Calculations on V_Te in monoclinic Cu2SiTe3 (space group Cc, #9) (site 4a at 0.39 0.42 0.13, in the growth that favours it most) with r2SCAN+rVV10 with HSE06 band edges (remark: further charges may be stable) yield a midgap formation energy of 2.04 eV.